Task: estimate the r2SCAN+rVV10 result for ferroelectric orthorhombic (Pca2_1) Hf0.5Zr0.5O2(001) sandwiched between short-circuited Si-terminated CoSi2(001) electrodes (8 cation planes thick, ordered alloy, fluorite-type CoSi2 strained to fit the film, abrupt single-domain model, polarization counted from cubic fluorite, with 1/2 N added for each outermost cation at its top interface, polarized away from the top interface, at the interface that the polarization points toward) (remark: not checked against measurements; the electrode is strained by up to 5.1%).
Answer: surface density of contacts between the film's Zr and the electrode's Si 15.1 per nm², min. contact length (film Zr to electrode Si) 2.81 Å and average Zr(film)–Si(electrode) contact distance 2.92 Å